Computed values

[DD-r2SCAN] zinc-blende SiGe (F-43m), B on Si's site next to a vacancy of Si, an ordered alloy, net spin 1 μB at charge 0 and 2 μB at charge -1 (remark: the spin is unsure): charge-state transition level (−/0) referenced to the VBM = 0.35 eV, charge-state transition level (−/0) under the CBM = 0.74 eV
[rev-vdW-DF2] (NH2 + H)/AlN(10-10) at full coverage (one NH2 atop each surface Al, one H atop each surface N), band of the free N-H stretch of hydrogen-bonded NH2 bonded to Al (one mode per cell) at the reacting site before the step N-H* + N-Hf(NH2)3* → (N)2Hf(NH2)2* + NH3 (earlier: HfCl4 binds at N-H and loses Cl as HCl, then NH3 replaces the grafted group's Cl with NH2, releasing HCl (three times)), 0.9 nm² cell (remark: not checked against measurements): out-of-plane IR intensity per cell = 0.0 km/mol
[r2SCAN+rVV10] α-cristobalite SiO2(101) with 4.9 single silanols per nm², band of the O-H stretch of hydrogen-bonded OH bonded to Si (one mode per cell) at the reacting site after the step O-HfCl3* + MeNH2 → O-HfCl2(NHMe)* + HCl (earlier: HfCl4 binds at O-H and loses Cl as HCl), 1.6 nm² cell (remark: such values missed their lab check in r2SCAN+rVV10; the product may have lower forms): harmonic vibrational wavenumber ν̃ = 3091 cm-1, harmonic vibrational frequency upon H-to-D isotopic substitution = 2260 cm-1
[DFT-r2SCAN] a-InZnO (In:Zn = 2:1), In atom (with a share of the trapped electrons; neighbours O at 2.19, 2.20, 2.21 and 2.21 Å; nearest metal Zn at 2.62 Å; 3.95 Å from the defect) at interstitial H (charge -1; as a hydroxyl; nearest metals Zn at 2.5 Å, In at 2.6 Å, In at 2.6 Å, Zn at 2.7 Å and In at 2.9 Å) (remark: such values missed their lab check, which had only other elements; a learned potential made the glass; it may ionize in a larger cell; metals trap two of the electrons, and in HSE06 such forms are almost never as stable as charge +1; includes a lasting rearrangement of the glass): ¹¹⁵In quadrupolar coupling constant C_Q = -99 MHz, quadrupolar asymmetry parameter η_Q = 0.31
[rev-vdW-DF2] Co_Cu substitutional defect at the coincidence interface of θ-CuAl2(001) terminated by Al and two graphene layers, one solute atom per 1.08 nm², matched at 3:20 surface cells, rotated by 15°, graphene strained by 3.5% and -0.4% (remark: the same calculation in r2SCAN missed its lab check; an idealized interface, with no sites tried inside the graphene): Rice-Wang strengthening energy per solute atom (positive = strengthening, negative = embrittling), solute remaining on the CuAl2 surface = -0.03 eV
[HSE06 on r2SCAN geometries] a-GaZnO (Ga:Zn = 1:2), Zn atom (bonded to 4 O; to 5 O without the defect; 2.96 Å from the defect) at interstitial H (charge -1; as H on metal; nearest metals Zn at 1.7 Å, Ga at 1.7 Å, Zn at 2.7 Å, Zn at 3.0 Å and Zn at 3.1 Å) (remark: such values missed their lab check; a learned potential made the glass; usually not the lowest form at this charge; the sign means little, as η is near 1): C_Q (e²qQ/h) of ⁶⁷Zn = -8.5 MHz
[r2SCAN on r2SCAN+rVV10 geometries] β-Si3N4(0001) slab terminated by 6.0 NH2 and 6.0 NH per square nanometer of surface, O atom (in a molecule with no bond to the surface; bonded to C; accepting an H bond from N) of intact adsorbed tBuCOOH, coverage 0.67 per nm²: Q_Bader of O (ground state) = -1.23 e, final-state partial charge on O from Bader analysis, including the charge of the core hole = -0.70 e, number of electrons gained by the adsorbate on core-hole formation from Bader analysis, which overestimates the charge transfer = 0.10
[r2SCAN with HSE06 band edges] HfZrO4 (Cmmm), La on Hf's site, in the growth that favours it most, with chemical potentials relative to the elements of -8.08 eV for La and -9.21 eV for Hf (remark: the host itself is unstable; the chemical potentials are unsure; not checked against measurements): formation energy at the VBM for charge state +1 = 2.57 eV
[HSE06-D3(BJ)//r2SCAN+rVV10 with a CCSD(T) cluster correction] Si(111), with one OH on each top Si atom, etch step (*Si)3Si(OH) + H2O(g) + H2O(g) → (*Si)2Si(OH)2 + *SiH + H2O(g) (H2O breaking the Si-Si back bond, with a second H2O as the proton's relay), 1.15 nm² cell (remark: not checked against measurements; a better way to the gas may need less): E_des of the gaseous product = 0.72 eV
[DFT-r2SCAN] AlSb (F-43m) with Te on 3.12% of the Sb sites (5.4×10²⁰ cm⁻³), periodic array of neutral dopants, at the undoped r2SCAN+rVV10 lattice, no spin-orbit coupling (remark: the same calculation in HSE06 missed its lab check): Drude effective mass of the dopant-free host with as many conduction electrons, modelled with rigid bands = 0.413 m₀, unscreened ħω_p (undoped host, rigid bands, same electron concentration) = 1.34 eV
[DFT-r2SCAN] In2O3 in the amorphous phase, In atom (neighbours O at 2.08, 2.19, 2.20, 2.24 and 2.29 Å; H at 1.90 Å; nearest metal In at 3.18 Å; 1.9 Å from the defect) at interstitial H (charge -1; as H on metal; nearest metals In at 1.9 Å, In at 2.0 Å, In at 2.9 Å, In at 3.3 Å and In at 3.4 Å) (remark: not checked against measurements; a learned potential made the glass; the structure isn't a minimum in HSE06; usually not the lowest form at this charge; without the cell's charged background, about 0.2 eV higher per unit of positive charge; with the core hole its sign may differ): ΔE_B(In 1s, initial state) with respect to the pristine-film In average = -0.06 eV, initial-state In 1s core-level binding energy shift relative to the same atom in the defect-free structure = -0.33 eV
[DFT-r2SCAN] interstitial Sr in p-OSG (SiCOH), CH3/Si = 2/3, charge +1, mean over cells' lowest sites (remark: this method missed its lab check; the glass is a bond-switching model): nearest-neighbor distance of Sr = 2.61 Å
[r2SCAN-D4//ωB97X-D3(BJ)] gaseous Cr(C2Me2)(CO)4, name: (2-butyne)tetracarbonylchromium (remark: not checked against measurements): vertical ionisation energy (VIE) = 7.72 eV, adiabatic IE = 7.60 eV, vertical electron affinity EA_v = 0.79 eV, EA_ad = 1.26 eV, E(neutral) − E(anion) at the anion's equilibrium geometry = 1.68 eV
[LDA on r2SCAN+rVV10 geometries] a shorted capacitor of tetragonal (P4mm) PbTiO3 (001) on SrO-ended SrRuO3(001) and under SrO-ended SrVO3(001), 17 cation planes thick, ending in TiO2, cubic perovskite SrRuO3 and cubic perovskite SrVO3 strained to fit the film, abrupt single-domain model, polarized away from the top interface (remark: the same calculation in HSE06 missed its lab check; carriers spilled into the film in r2SCAN+rVV10, so barriers and fields reflect a pinned band edge, not the interface): n-type Schottky barrier with polarisation pointing away from the interface = 0.74 eV, E_C − E_F at the interface that the polarisation points towards = -0.30 eV, hole Schottky barrier height with polarization pointing away from the interface = 0.82 eV, hole Schottky barrier height with polarization pointing toward the interface = 1.85 eV
[rev-vdW-DF2] bare RuAl(110), ordered monolayer of the carboxylic acid C7H6O2 (R-COOH → RCOO* + ½ H2, R = phenyl), 3.19 molecules per nm², 2 per cell (remark: not checked against measurements; r2SCAN+rVV10's magnetism here may be an artefact; a carboxylate has bent over, and binds through its carbon too; a ring has leant over, and binds through its carbons): monolayer formation energy per molecule from the uncoated substrate and the vapor (negative values favorable) = -1.82 eV, area-normalised energy of reaction between the uncoated substrate and the vapour (negative when exothermic) = -5.8 eV/nm²
[HSE06 at r2SCAN's lattice] 4H-silicon carbide, titanium replacing silicon complexed with fluorine replacing carbon, 4H polytype, charge 0, C1 but nearly Cs symmetry: F-Si bond distance at the defect site = 1.615 Å
[PBEsol on r2SCAN geometries] ZrSi2 (zirconium disilicide) (Cmcm), zinc diffusion via vacancies, on Si's site, paired with a vacancy of Si, axes c < a < b (remark: not checked against measurements): vacancy–solute binding energy, positive for attraction = -0.12 eV
[harmonic transition-state theory on rev-vdW-DF2] the reaction Ir(CH2CHCH2)(CO)2* → Ir(CO)2* + CH2CHCH2* on Ir(100) (remark: this method missed its lab check on barriers): lg(k_fwd/s⁻¹) at 200 °C = 11.8, lg(k_fwd/s⁻¹) at 300 °C = 12.0, lg(k_fwd/s⁻¹) at 400 °C = 12.2, log10 k_b (s⁻¹ per site, unit coverages) at 300 °C = 8.7
[LC-ωPBE-D3(BJ)/SMD//B3LYP-D4] the aqueous reaction H2O + Hf(OH)3(NHHf(OH)3) → Hf(OH)3(NH2) + Hf(OH)4, undissociated molecules at 1 mol/L in pure water, no explicit solvent (remark: checked against only a few measurements): ΔG_rxn at 25 °C = -66.5 kJ mol⁻¹
[one-shot HSE06 on r2SCAN+rVV10 orbitals and geometries] freestanding (110)-oriented tetragonal ZrO2 (P42/nmc) thin film with a thickness of 2 cation layers, indexed on a 3.6 × 3.6 × 5.2 Å cell, in-plane lattice relaxed, with areas as cut, bare (remark: not checked against measurements; the film left that phase as it relaxed, and what it became depends on the search): slab energy in excess of the bulk crystal divided by the total area of both surfaces = 0.565 J/m², E_rel (reference: bulk monoclinic P21/c) = 563.5 meV per cation
[r2SCAN+rVV10] HBr-adsorbed rutile SnO2(110) (surface density 4.7 HBr nm⁻², no preadsorbed species), 1.29 nm² cell (remark: sensitive to the slab's thickness): broken backbonds per supercell = 0
[RPBE on rescaled r2SCAN geometries] one sulfur atom introduced into the amorphous Ti35Si22N43 structure, mean over cells, without zero-point energy (remark: not checked against measurements; a site's energy may be too low, if the glass itself settled; a most stable site has a host atom moved to another place, and a lower one may have been missed; the glass itself settled at a site, which makes this unsure; a learned potential made the glass): energy of solution per solute atom at the most favorable site with respect to gas-phase triplet S2 = -1.70 eV
[r2SCAN+rVV10] fivefold-coordinated site on the α-AlF3 (01-12) surface, ligand transfer F* + GeCl4 → Cl* + GeFCl3, which hands Cl to a top Al atom (originally bonded to 5 F), 1.92 nm² cell (remark: not checked against measurements; the ligand ends on another atom): energy change from the most tightly bound state found to the separated products = 1.48 eV
[HSE06-D3(BJ)//r2SCAN+rVV10] CoF2(110), reaction Co* + F* + Sn(acac)2(g) → Co(acac)* + SnF(acac)(g) at a top Co atom (originally bonded to 5 F), 1.25 nm² cell (remark: not checked against measurements): reaction energy of the ligand's uptake = -0.78 eV